DFT results

SiAsI (space group P3m1) by MACE-MPA-0 (machine-learned potential) (remark: doubtful: it includes the strain energy of another functional's geometry) → heat of formation 0.00 eV atom⁻¹
Zn4HgS5 (space group R3m) by PW91 → heat of formation -0.72 eV atom⁻¹
CuSiN2 (space group P-6m2) by PET-MAD-S 1.6 (machine-learned potential) (remark: doubtful: it includes the strain energy of another functional's geometry) → heat of formation 0.43 eV atom⁻¹
W2Nb3 (space group Fmmm) by GGA-PBEsol → heat of formation -0.03 eV atom⁻¹
Mg2Cd3S5 (space group R3m) by GGA-PBE → heat of formation -0.95 eV atom⁻¹
Ga2CS (space group R-3m) by PET-MAD-S 1.6 (machine-learned potential) → heat of formation 0.19 eV atom⁻¹
Cu4Br3Cl (space group Pm-3m) by PET-MAD-S 1.6 (machine-learned potential) → heat of formation -0.30 eV atom⁻¹
La4SbAs3 (space group Pm-3m) by PET-MAD-S 1.6 (machine-learned potential) → heat of formation -1.71 eV atom⁻¹